PET-OMat-S (machine-learned potential) run on AlZn3 (space group Pm-3m) finished: mean atomic volume = 15 Å3/atom
HISS+SOC run on AuAgMg2Ba (space group I4mm) finished: mean atomic volume = 26 Å3/atom
PET-MAD-S 1.6 (machine-learned potential) run on Ga2Ag2Sc (space group I4/mmm) finished: mean atomic volume = 18 Å3/atom
DFT-r2SCAN run on BaInAlGe2 (space group P3m1) finished: mean atomic volume = 27 Å3/atom
MACE-MPA-0 (machine-learned potential) run on YLa3O (space group Pm-3m), under 2 GPa pressure finished: mean atomic volume = 27 Å3/atom
rMS-RPBEl run on Al2PtHf6 (space group P-62m), -3% isotropic strain within the (11-20) plane finished: mean atomic volume = 19 Å3/atom
PET-OMat-S (machine-learned potential) run on In3CuLa4 (space group Pmm2), under uniaxial strain of -1% in the [010] direction finished: mean atomic volume = 31 Å3/atom
DFT-PBEsol run on Ti3Mo (space group Immm) finished: mean atomic volume = 16 Å3/atom
PET-OMAD-S (machine-learned potential) run on ordered CaS0.5Te0.5 (space group R3m) finished: mean atomic volume = 36 Å3/atom
r2SCAN+rVV10 run on TaSr2NO3 (space group Cmcm), -1.2% isotropic strain within the (010) plane finished: mean atomic volume = 14 Å3/atom
vdW-DF2 run on AgCuCdGeSe2S2 (space group C2) finished: mean atomic volume = 27 Å3/atom
PET-MAD-S 1.6 (machine-learned potential) run on ZnBeMgTe3 (space group P3m1) finished: mean atomic volume = 28 Å3/atom
DFT-PBEsol run on PbNi3 (space group P63/mmc) finished: mean atomic volume = 13 Å3/atom
DFT-PBEsol run on ordered Si1.5Ge0.5C (space group Imm2) finished: mean atomic volume = 13 Å3/atom
DFT-r2SCAN run on InScYN3 (space group Imm2), -1.5% isotropic strain within the (001) plane finished: mean atomic volume = 13 Å3/atom
HISS+SOC run on Pb2AlNaO6 (space group R3) finished: mean atomic volume = 12 Å3/atom